{"compound": "InGaZnO₄", "space_group": "P2/m, No. 10", "system": "vacancy–N defect pair (VZn–NO), ordered cation arrangement, O site bonded to 2 Ga and 2 Zn at 1.99 Å on average, net magnetization 2 μB (q = +1), 1 μB (q = 0)", "method": "HISS", "remark": "one charge is never the lowest (negative U)", "generalised configuration coordinate offset ΔQ between the +1 and 0 charge states [amu^½ Å]": 3.03, "largest atom displacement on changing charge state, +1/0 [angstrom]": 0.18}